When Ba$_{4}$C$_{2}$N$_{4}$Br$_{2}$ICl (P1) is calculated with SCAN (remark: doubtful: it includes the strain energy of another functional's geometry), the energy of mixing from Ba2CN2BrI and Ba2CN2BrCl in the Cm structure is 4.417 meV/atom.